Simulation summary

r2SCAN+rVV10 gives SbAsTe3 [Pnma, No. 62] a main component Vzz of the EFG tensor at Sb of 4.65 ×10²¹ V/m², a Sb quadrupolar asymmetry parameter ηQ of 0.67, an absolute value of the nuclear quadrupole coupling constant of antimony of 61.0 MHz, a position of the highest-frequency peak in the antimony NQR spectrum of 17.0 MHz, a main component Vzz of the EFG tensor at As of -6.69 ×10²¹ V/m² and an As quadrupolar asymmetry parameter ηQ of 0.03.

r²SCAN predicts that intermetallic AgZn [I41/amd, No. 141] has a main component Vzz of the EFG tensor at Ag of -3.52 ×10²¹ V/m², an Ag quadrupolar asymmetry parameter ηQ of 0.00, a main component Vzz of the EFG tensor at Zn of 0.79 ×10²¹ V/m², a Zn quadrupolar asymmetry parameter ηQ of 0.00, an absolute value of the nuclear quadrupole coupling constant of zinc of 2.33 MHz and a position of the highest-frequency peak in the zinc NQR spectrum of 0.700 MHz.